Calculated properties

Compound & Symmetry & Case & Functional & Remark & Isotropic part of the ⁷⁵As hyperfine interaction [MHz] & ⁷⁵As anisotropic hyperfine constant b (A∥ = a + 2b) [MHz] \\
\hline
zinc-blende GaAs & F-43m & interstitial N, charge 0, spin 1/2, about C2v symmetry, nucleus: As with 4 Ga at 2.47 to 2.56 Å, 3.88 Å from the atom with the most spin, mean of 2 alike & r2SCAN on HSE06 geometries & the isotropic part lacks core polarization; in a test radical the isotropic part was over 25% off the all-electron value & 37.9 & 1.89 \\